the gas-phase reaction Ge(OiPr)4 + H2O → Ge(OH)(OiPr)3 + iPrOH
functional: ωB97M-V//PBE0-D3(BJ)
remark: not checked against measurements; the barrier from the reactants' complex may be much higher
single-step enthalpy barrier at 298 K from separated reactants: 53.3 kJ/mol
one-step free-energy barrier at T = 298 K and p = 1 bar, measured from the isolated reactants: 103 kJ/mol
one-step free-energy barrier at T = 500 K and p = 1 bar, measured from the isolated reactants: 137 kJ/mol
one-step free-energy barrier at T = 700 K and p = 1 bar, measured from the isolated reactants: 170 kJ/mol

O_i in amorphous In2O3, at a site where it relaxes in charge state 0 to a peroxide ion, with O–In bonds of 2.17, 2.46 and 2.46 Å on one O and 2.12 and 2.22 Å on the other
functional: DD-PBE0
remark: a learned potential made the glass; not checked against measurements, and a related check on crystals missed; a single hole may be bound too weakly; one site in one model; includes a lasting rearrangement of the glass
correlation energy U: -0.88 eV

the reaction Mo((CH3)3CN)2(N(CH3)2)2(NH)* → Mo((CH3)3CN)2(N(CH3)2)2* + NH* on Mo/N-terminated β-Mo2N(001)
functional: harmonic transition-state theory on rev-vdW-DF2
remark: this method missed its lab check on barriers
lg(k_fwd/s⁻¹) at 200 °C: 7.7
lg(k_fwd/s⁻¹) at 300 °C: 8.7
lg(k_fwd/s⁻¹) at 400 °C: 9.4
common logarithm of the rate constant of the back reaction in s⁻¹ per site, at 300 °C and unit coverages: -4.1

single Ru adatom on monolayer MoS2 under 1.5% of biaxial tension
functional: rev-vdW-DF2
remark: the same calculation in r2SCAN+rVV10 missed its lab check on barriers
lowest hopping diffusion barrier: 0.892 eV

gaseous CoOBr, name: bromooxocobalt
functional: ωB97M-V without VV10//ωB97X-D3(BJ)
remark: not checked against measurements
orientationally averaged static electronic polarizability: 8.34 Å^3

gas-phase reaction La(iPr-fmd)3 + NH3 → La(NH2)(iPr-fmd)2 + HiPr-fmd, iPr-fmd: N,N'-diisopropylformamidinato
functional: r2SCAN-D4//PBE0-D3(BJ)
remark: not checked against measurements
298 K reaction enthalpy: 106.1 kJ/mol

the gas-phase dissociation FeI(CO)⁻ → Fe(CO)⁻ + I
functional: ωB97M-V//ωB97X-D3(BJ)
remark: not checked against measurements; spin-contaminated
dissociation energy D_0: 4.23 eV

diamond (C), defect pair of a native carbon interstitial and a hydrogen interstitial (C_i–H_i), charge -1, atom: C with 3 C at 1.31 to 1.41 Å, bonded to the defect's own C
functional: PBEsol ΔSCF on r2SCAN geometries
remark: such values missed their lab check
binding-energy shift of the C 1s photoemission peak from its position in the defect-free material: -5.91 eV